Computed values

Ba3PAs [Cmmm, No. 65]; DFT-HSE06; calculated widest gap in the density of states around E_F 0.593 eV; calculated electronic gap between occupied and empty levels 0.593 eV
Co2Pt4Ni3 [C2/m]; EAM (force field); compression modulus 200 GPa
AuPdSrSi2 [I-4m2, No. 119]; PET-MAD-S 1.6 (machine-learned potential); lowest optical phonon frequency at Γ (imaginary shown as negative) 72.29 cm-1
AgCuIn4 [Fmmm]; AM05; near-Fermi-level density of states (DOS, window half-width ≈ 0.4 eV) 0.358 states/eV per atom
Cd6S2Se3Te [P31m, No. 157]; DFT (LDA); calculated band-gap energy 0.5 eV
SrAgBi [R-3m]; DFT-HSE06; near-Fermi-level density of states (DOS, window half-width ≈ 0.2 eV) 0.120 states/eV per atom
Sn2AuCu4Ag [Amm2, No. 38], neutral Sn-on-Cu antisite defect (Sn(Cu)) (site 1 of 2), supercell of 32 atoms; r²SCAN+SOC; near-Fermi-level density of states (DOS, window half-width ≈ 0.4 eV) 0.257 states/eV per atom
SnAu2SrS4 [I222, No. 23]; AM05; CBM effective mass 0.45 m_e
CuSr2Ba [R3m, No. 160], substitutional Sc on the Sr site (Sc(Sr)) (site 1 of 2), on 1 of 14 sublattice sites; WC; near-Fermi-level density of states (DOS, window half-width ≈ 0.4 eV) 0.919 states/eV per atom
Al5ZnSc6 [Cmmm, No. 65]; MACE-MPA-0 (machine-learned potential); lowest optical phonon frequency at Γ (imaginary shown as negative) 60.58 cm-1
ordered Li2BaCd2Si1.5Ge0.5 [Cm, No. 8]; DFT-r2SCAN; near-Fermi-level density of states (DOS, window half-width ≈ 0.4 eV) 0.221 states/eV per atom
Sc4SiSe3 [I4/mmm, No. 139]; DFT-PBEsol; near-Fermi-level density of states (DOS, window half-width ≈ 0.2 eV) 0.398 states/eV per atom; Voigt–Reuss–Hill shear modulus 55.11 GPa; aggregate Young's modulus Y (VRH) 136.9 GPa; single-crystal elastic constant C11 221.5 GPa; single-crystal elastic constant C12 25.76 GPa; single-crystal elastic constant C13 27.35 GPa